Calculations on Nb3Se2Te4 (P3m1) with r²SCAN+rVV10 yield a lattice parameter along the a axis of 3.601 Å, a cell length c of 21.05 Å, a density of 6.652 g/cm3, an average nearest-neighbor distance of 2.736 Å, a shortest Te–neighbor distance in the first coordination shell of 2.787 Å and a first-shell Te bond distance (max.) of 2.790 Å.
With GGA-PBEsol, we obtain for Ca2AuN (R3m) (remark: without LO-TO splitting) a highest-frequency Γ mode without LO–TO splitting of 404 1/cm.
Calculations on TiPt4 (I4/m) with r2SCAN meta-GGA yield a cell volume per atom of 15.2 Å^3/atom.
With r2SCAN meta-GGA, we obtain for Ba4S3O (C2/m) (remark: without LO-TO splitting) a highest-frequency Γ mode without LO–TO splitting of 283 1/cm.
Calculations on RbPtO6I (P312) (+1.6% biaxial strain in the (11-20) plane) with GGA-PBEsol yield a cell volume per atom of 16.9 Å^3/atom.
With GGA-PBEsol, we obtain for YScInN3 (P2/m) a VRH shear modulus G of 108.2 GPa, a VRH-averaged elastic modulus E of 271.5 GPa, a Poisson's ratio (Hill) of 0.255, a longitudinal sound velocity vl (polycrystalline) of 7.201 km s⁻¹ and a polycrystalline transverse sound velocity of 4.133 km s⁻¹.
Calculations on CuNiSn (P4/nmm) with DFT-LDA yield an average DOS within approximately ±0.2 eV of the Fermi level of 0.580 states/eV per atom.
With HISS, we obtain for ZnCd2Al2Te6 (P1) a theoretical Eg of 2.57 eV.
Calculations on Mn2CoZn (P4mm) with HSE06 hybrid DFT yield a net magnetization of 2.67 Bohr magnetons per atom.
With HSE06 hybrid DFT, we obtain for FePdNi (I4mm) an enthalpy of formation of -0.21 eV/atom.
Calculations on MgTiPtCu (F-43m) (on the lattice of MgTiPtPd) with DFT-LDA yield an average DOS within approximately ±0.2 eV of the Fermi level of 0.855 states/eV per atom and an average electron speed at the Fermi level of 3.016 10⁵ m/s.
With PET-OMAD-S (machine-learned potential), we obtain for Sr4GeTeI2 (P2/m) (remark: without LO-TO splitting) a highest-frequency Γ mode without LO–TO splitting of 159 1/cm.